Computed values

When rhombohedral CaTiN2 (R-3m, no. 166) is calculated with DFT-r2SCAN, the Ti–N nearest-neighbor distance is 2.12 Å and the Ca–N nearest-neighbor distance is 2.42 Å.
We ran DFT-r2SCAN on tetragonal Sr2Ir3CuSb4 (P-4m2, no. 115) and found that its Ir–Sb nearest-neighbor distance is 2.63 Å, its Cu–Sb nearest-neighbor distance is 2.67 Å and its Sr–Ir nearest-neighbor distance is 3.45 Å.
When orthorhombic La3Ga11 (Immm, no. 71) is calculated with DFT-r2SCAN, the atomic volume is 20.6 A^3/atom.
We ran DFT-r2SCAN on orthorhombic Hf6Fe5Ir (Cmmm, no. 65) and found that its atomic volume is 15.9 A^3/atom.